First-principles data

Task: estimate the DFT-r2SCAN result for a dilute solid solution of yttrium in tetragonal V5SiC2 (space group I4/mcm).
Answer: Y solution energy E_sol 2.83 eV, yttrium solution energy E_sol at saturation 3.39 eV and relaxation volume of the Y solute 12.4 Å^3

Q: What does DFT-r2SCAN give for a dilute Y solute in Hf4N5 (space group I4/m)?
A: The Y solution energy E_sol is -1.79 eV, the yttrium solution energy E_sol at saturation is 1.37 eV and the relaxation volume of the Y solute is 6.8 Å^3.